First-principles data

MnRh2Al [Fm-3m], (110) surface, 6.3 Å film by optB86b-vdW (remark: doubtful) => DOS spin polarization near EF 37.62 %
(1 0 0)-oriented In4PAs2Sb surface [I-42m], 12.3 Å slab by HISS => calculated VBM–CBM gap 0.0 eV